Calculated properties

an O vacancy near the interface of Al2O3 on cation-terminated In0.5Ga0.5As(001), 4.5 Å into the amorphous Al2O3 from interface 2, the lower cation-terminated (001) face of In0.5Ga0.5As against Al2O3, at a site bonded to 3 Al by HSE06 (remark: one site in one model; shallow levels aren't counted; a lower structure may be missing) -> stable charge state across the In<sub>0.5</sub>Ga<sub>0.5</sub>As band gap 2 e